Calculated properties

DFT-HSE06 run on Be₂Zn₃SSe₄ (space group #160), at a pressure of 4 GPa finished: theoretical direct gap Eg,dir = 3.186 eV
DFT-HSE06 run on Pb₃CdSe₂Te₂ (space group #160) finished: theoretical direct gap Eg,dir = 1.028 eV
DFT-PBEsol run on InGa₃AlN₅ (space group #160), +1.6% isotropic strain within the (0001) plane finished: theoretical direct gap Eg,dir = 0.765 eV
DFT-HSE06 run on PbCdSe₂ (space group #160), at the lattice parameters of HgCdSe₂ finished: theoretical direct gap Eg,dir = 1.694 eV
DFT-PBEsol run on AgCd2AlTe4 (space group I-42m), +1.5% biaxial strain in the (001) plane finished: theoretical direct gap Eg,dir = 0.802 eV
DFT (LDA) run on trisodium arsenide (space group #194) finished: theoretical direct gap Eg,dir = 0.185 eV
DFT-PBEsol run on Au₃NbSeTe₃ (space group #160) finished: theoretical direct gap Eg,dir = 1.224 eV
DFT-HSE06 run on FrCs₃Br₄ (space group #65), -2.25% biaxial strain in (010), no Poisson relaxation finished: theoretical direct gap Eg,dir = 5.420 eV
DFT-HSE06 run on In₂Al₂P₃As (space group #156) finished: theoretical direct gap Eg,dir = 1.810 eV
MN12-SX run on K₄GaBr₅ (space group #79) finished: theoretical direct gap Eg,dir = 4.178 eV
DFT-HSE06 run on NbGaF6 (space group R-3) finished: theoretical direct gap Eg,dir = 4.365 eV
r2SCAN0+SOC run on weberite-type La₃TaO₇, -1% uniaxial deformation along [010] finished: theoretical direct gap Eg,dir = 6.084 eV; vs measured: unstrained La3TaO7 (orthorhombic weberite, Cmcm): band gap = 4.6 eV
M06 run on GaAl₂As₂Sb (space group #119) finished: theoretical direct gap Eg,dir = 2.133 eV
DD-r2SCANH run on ZnSiAsP (space group #24) finished: theoretical direct gap Eg,dir = 1.954 eV
RS-DDH run on Li₂PbS₃ (space group #44) finished: theoretical direct gap Eg,dir = 2.087 eV
HISS+SOC run on In2GaAlAs4 (space group Amm2), on the lattice of In2GaAlSb4 (remark: doubtful: the gap is so narrow that the bands may be crossed or inverted) finished: theoretical direct gap Eg,dir = 0.112 eV
WC run on Li₂SOH₂ (space group #31) (remark: doubtful: it relaxed to a cell whose proportions differ from the given one's by over 8%) finished: theoretical direct gap Eg,dir = 3.169 eV
DFT-HSE06 run on In₂Ga₄AlP₇ (space group #44) finished: theoretical direct gap Eg,dir = 2.091 eV
DD-RSH-CAM run on Li₂BaTiO₄ (space group #121) finished: theoretical direct gap Eg,dir = 7.876 eV
N12 run on Ba4SeS2Te (space group Pmmm), +1.5% uniaxial strain along [001] finished: theoretical direct gap Eg,dir = 1.829 eV
evGW0@r2SCAN run on chalcopyrite zinc germanium diarsenide finished: theoretical direct gap Eg,dir = 1.208 eV; vs measured: band gap = 1.16 eV (thermal gap, extrapolated to 0 K, conductivity)
DFT-PBEsol run on Ga₃Al₅As₄P₄ (space group #160) finished: theoretical direct gap Eg,dir = 1.138 eV
HSE12s run on NaScPb₂O₆ (space group #146), +0.5% isotropic strain within the (101̄0) plane finished: theoretical direct gap Eg,dir = 2.062 eV
MN15 run on RbAgS (space group #194) finished: theoretical direct gap Eg,dir = 2.739 eV